According to PET-OMAD-S (machine-learned potential), Mg$_{2}$CdHg$_{3}$S$_{6}$ (Cm, no. 8) has a V/N of 24 Å³ per atom. At the DFT-PBE level, the (111) Cs$_{2}$GeCl$_{6}$ surface (Fm$\bar{3}$m, no. 225) (5.7-Å-thick slab) (remark: doubtful: it includes the strain energy of another functional's geometry) shows an E$_{surf}$ of 0.0 J/m². At the MACE-MPA-0 (machine-learned potential) level, a tungsten atom occupying a titanium lattice site in TiTaC$_{2}$ (R$\bar{3}$m, no. 166) (1/7 substitution) shows an energy of substitution of 1.7 eV. At the DFT-PBE level, a silicon atom occupying a gallium lattice site in Ga$_{2}$MoO$_{6}$ (P4$_{2}$/mnm, no. 136) (1/8 substitution) (remark: doubtful: the moment doesn't fit the electron count, so bands are partly filled on this k-mesh) shows a net μ$_{spin}$ per cell of 0.531 μB and a maximum local spin moment of 0.260 μB. According to DFT-r2SCAN, a nitrogen atom occupying an oxygen lattice site in RhO$_{2}$ (P4$_{2}$/mnm, no. 136) (1/16 substitution) has a near-Fermi-level density of states (DOS, window half-width ≈ 0.4 eV) of 0.526 states/eV per atom. According to PBE+D3(BJ), a 2D sheet of ordered MoSe$_{0.5}$S$_{1.5}$ (Cm, no. 8) (2-layer) (remark: doubtful) has an EA of 4.1 eV. At the GFN1-xTB (tight binding) level, Si$_{3}$C (P3m1, no. 156) shows a near-Fermi-level density of states (DOS, window half-width ≈ 0.4 eV) of 0.105 states/eV per atom. At the DFT-PBE level, Co$_{9}$S$_{8}$ (I4/mmm, no. 139) shows a length of lattice vector a of 6.923 angstrom and a lattice constant c of 9.792 angstrom. According to DFT-PBEsol, the (100) surface of CoNi2Si6 (Immm) (3.8 Å film) has an E$_{surf}$ of 1.7 J/m². According to revPBE+D3(BJ), As substituting for S (site 2 of 6) in CdHgS2 (Pmm2) (8.33% As) (remark: doubtful) has a net μ$_{spin}$ per cell of 0.334 μB and a maximum local spin moment of 0.192 μB. According to DFT-PBE, BiSbTe$_{3}$ (P2/m, no. 10) (remark: doubtful: the gap is so narrow that the bands may be crossed or inverted) has a calculated band gap of 0.1 eV. According to PW91, a (10$\bar{1}$0)-oriented slab of Al (thickness t ≈ 7 Å) has a near-Fermi-level density of states (DOS, window half-width ≈ 0.2 eV) of 0.444 states/eV per atom.